Simulation summary

compound & space group & theory & ρ_calc [g cm⁻³] & crystal binding energy relative to isolated atoms [eV atom⁻¹] \\
\hline
LaScSnO5 & P21/c & r²SCAN+rVV10 & 6.17 & 6.44 \\